Computed values

magnesite (magnesium carbonate) | r2SCAN meta-GGA | net magnetic moment μ 0.00 μ_B/atom
KHo2CuO4 [P-3m1] | r2SCAN meta-GGA (remark: 4f moments left out) | net magnetic moment μ 0.00 μ_B/atom
BaGaTe5Tl [I4/mcm, No. 140] | r2SCAN+rVV10 | net magnetic moment μ 0.00 μ_B/atom
AsCdNa [Pbca, No. 61] | HSEsol | net magnetic moment μ 0.00 μ_B/atom
ZnNi2O4 [I41/a] | r2SCAN+U | net magnetic moment μ 0.29 μ_B/atom
Al3MgPd4 [I4/mmm, No. 139] | r2SCAN meta-GGA | net magnetic moment μ 0.00 μ_B/atom
Ba3Bi4O12 [Im-3, No. 204] | DFT (PBEsol) | net magnetic moment μ 0.00 μ_B/atom
Ga3In [Pm-3m, No. 221] | rev-vdW-DF2 | net magnetic moment μ 0.00 μ_B/atom
Cu3Ge (copper germanide) [I4/mmm, No. 139] | r2SCAN meta-GGA | net magnetic moment μ 0.00 μ_B/atom
La2PbSe [P4/mmm, No. 123] | r2SCAN+rVV10 | net magnetic moment μ 0.00 μ_B/atom
Al2BiHgLiTe3 [Pmm2, No. 25] | r2SCANh | net magnetic moment μ 0.00 μ_B/atom
SiP (silicon phosphide) [P42/m, No. 84] | r2SCAN meta-GGA | net magnetic moment μ 0.00 μ_B/atom